We ran DD-PBE0 on HSE06 geometries on Ca on Al's site next to Sc on Al's site in wurtzite AlN (P63mc) (charge 0, spin 1/2, about C1 symmetry, nucleus: Al with 4 N at 1.85 to 1.90 Å, 1.9 Å from the atom with the most spin) (remark: the isotropic part lacks core polarization) and found that its a_iso(²⁷Al) is -28.5 MHz and its axial part b of the aluminum-27 hyperfine interaction (A∥ = A_iso + 2b) is 0.89 MHz.
We ran PBEsol on HSE06 geometries on the yttrium–chlorine complex (YAl–ClO) in alpha-alumina (charge 0, spin 1/2, about C1 symmetry, nucleus: Al with 6 O at 1.83 to 2.02 Å, 2.89 Å from the atom with the most spin) (remark: this charge is never the stable one; the isotropic part lacks core polarization) and found that its a_iso(²⁷Al) is 51.7 MHz and its axial part b of the aluminum-27 hyperfine interaction (A∥ = A_iso + 2b) is 0.15 MHz.